DFT results

Crystal  Space group  Theory  Remark  Mixing enthalpy with respect to Pmm2 La4Au3Pb and Pmm2 La4Pt3Pb [meV/atom]
La4PtAu2Pb  Cm  HSE06 hybrid DFT  doubtful: it includes the strain energy of another functional's geometry  2.721